reaction Ru(PhEt)(chd)* → Ru(cyclo[CH2CHCHCHCHCH])(PhEt)* + H* on Ru(0001) precovered with 5.0 O per nm², 1.59 nm² cell, PhEt: ethylbenzene, chd: 1,3-cyclohexadiene by r2SCAN+rVV10//rev-vdW-DF2 (remark: the same calculation in rev-vdW-DF2 missed its lab check on clean surfaces' barriers) -> activation energy from the adsorbed reactant 1.57 eV, ΔΔE_TS (covered − clean, each vs. gas phase) 0.41 eV
the reaction MoO(acac)2* → Mo(acac)2* + O* on Mo(110), acac: acetylacetonate by rev-vdW-DF2 (remark: this method missed its lab check) -> activation energy from the adsorbed reactant 0.81 eV